Task: estimate the HSE result for a (10-10)-oriented Ba1 Ge4 O9 surface (P321) (top layer 2 O, then BaGe2O, from the bulk band edges).
Answer: ionisation energy 9.14 eV

Q: What does HSE give for a (010)-oriented S1 Se1 Si1 surface (Ima2) (top layer Se, then S, from the bulk band edges)?
A: The ionisation energy is 6.47 eV.

Task: estimate the HSE result for a (0001)-oriented ordered Ba0.5Ca0.5As surface (P-6m2) (top layer half a layer of Ba, then As, from the bulk band edges) (remark: The ionisation energy lies outside the usual range, so it may be wrong).
Answer: ionisation energy 1.46 eV

Task: estimate the HSE result for a (110)-oriented Cl4 S1 Sm2 surface (C2/c) (top layer Cl, then SmCl2, from the bulk band edges) (remark: 4f levels left out).
Answer: ionisation energy 7.09 eV

Task: estimate the HSE result for a (33-1)-oriented Be2 Mg1 Se3 surface (Cc) (top layer Se, then MgBe2Se, from the bulk band edges).
Answer: ionisation energy 6.55 eV

Task: estimate the HSE result for the (332) surface of Ba3P2 (Ia-3) (ending in 2 Ba (out of Ba5P2) over Ba, half a plane of P, Ba, 2 P and Ba, from the bulk band edges).
Answer: ionisation energy 2.97 eV

Task: estimate the HSE result for a (010)-oriented Cu3 P1 S1 Se3 surface (Cm) (top layer CuSe, then CuSe, from the bulk band edges).
Answer: ionisation energy 5.98 eV

Task: estimate the r2SCAN+rVV10 result for a (05-54)-oriented Ba3 Gd1 In1 S6 surface (R-3c) (top layer S, then S and S, from the bulk band edges).
Answer: ionisation energy 5.37 eV

Q: What does HSE give for a (010)-oriented monoclinic CuNb2O6 surface (P21/c) (top layer half a layer of Cu, then O, O, Nb, O, O, Nb, O, O, Cu and O, from the bulk band edges)?
A: The ionisation energy is 7.64 eV.

Q: What does r2SCAN+U give for a (11-1)-oriented Mo1 Nb1 O6 Sr2 surface (C2/m) (top layer Sr2O2, then O, from the bulk band edges)?
A: The ionisation energy is 2.45 eV.

Task: estimate the HSE result for a (0001)-oriented Ga4 Hg1 Sb4 Te1 surface (R3m) (top layer half a layer of Hg, then Te, from the bulk band edges).
Answer: ionisation energy 4.85 eV

Task: estimate the r²SCAN result for a (10-11)-oriented trigonal Li2ZrF6 surface (top layer F, then F, from the bulk band edges).
Answer: ionisation energy 10.61 eV